First-principles data

According to r2SCAN+rVV10//rev-vdW-DF2, the reaction Rh(acac)(cod)* → Rh(CH3C(O)CHC(CH2)O)(cod)* + H* on Rh(111) precovered with 5.7 CO per nm² (1.57 nm² cell, acac: acetylacetonate, cod: 1,5-cyclooctadiene) (remark: the same calculation in rev-vdW-DF2 missed its lab check on clean surfaces' barriers; any barrier to entering the layer is left out; the slab's lower magnetic state isn't used) has an E_TS − E(gas-phase reactant) of -3.33 eV.